Simulation summary

SrNiPdAlSi (Pma2) | MACE-MPA-0 (machine-learned potential) | bulk modulus B_0 79 GPa
InAl₂N₃ (Amm2) | DD-RSH-CAM | calculated minimum direct band gap 3.181 eV
SrPb₄Se₄S (Immm), biaxial ε_∥ = -3%, (100) plane | r2SCAN meta-GGA | directionally averaged hole effective mass (harmonic mean) 0.209 m₀ | strain energy per atom 17.40 meV atom⁻¹ | mean in-plane normal stress in the tension-positive convention -3.278 GPa
Y₂Au₂ZnHg₂ (P1̄), P1̄ ordered phase, 75% dissimilar pairs | r2SCAN meta-GGA | bulk modulus B_0 88 GPa
Sc2CuGeO5 (P3m1) | HSE06 hybrid DFT | total magnetic moment per atom 0.1 μ_B/atom
Ti₃NbMo₄ (P4/mmm) | DFT-LDA | density of electronic states g(E) within roughly 0.2 eV on either side of the Fermi level 1.405 states/eV per atom
InAl2As2Sb (Cm) | DFT (PBEsol) | polycrystalline longitudinal sound velocity 4.702 km/s | isotropic aggregate V_S 2.609 km/s | Θ_D (elastic) 290.3 K
Sc₃TaCo₄ (P4/mmm) | r2SCAN meta-GGA | volume per atom 15 Å^3/atom
Fe₂Co₅Ni (I4/mmm) | DFT-LDA | total magnetic moment per atom 1.6 μ_B/atom
Ti₅C₄N (Immm), under biaxial strain of +2.25% in the (010) plane, other dimensions fixed | r2SCAN meta-GGA | density of electronic states g(E) within roughly 0.2 eV on either side of the Fermi level 0.188 states/eV per atom | strain energy per atom 19.44 meV atom⁻¹ | mean in-plane normal stress in the tension-positive convention 13.30 GPa
NbW₃S₄Se₄ (Imm2), +3% uniaxial strain parallel to [001] | HSEsol | calculated bandgap 0.0 eV
Sr2Ta2O7 (Cmc21), -1.5% uniaxial strain along [010] | DFT (PBEsol) | effective mass of electrons 0.71 m₀
Mg₆FeCoC₈ (P1̄) | PBEsol+DMFT | largest long-lived d-shell local moment in the paramagnetic state 1.005 μB | largest equal-time local magnetic moment of any d shell 1.786 μB | mass enhancement factor 2.716
ScAgCuAl (F4̄3m) | DFT-LDA | volume per atom 15 Å^3/atom
FePt₃Ni₁₂ (P4/mmm) | PBEsol+DMFT | largest long-lived d-shell local moment in the paramagnetic state 2.546 μB | largest equal-time local magnetic moment of any d shell 2.760 μB
TiCo2Al5 (P2/m) | DFT (PBEsol) | bulk modulus B_0 134 GPa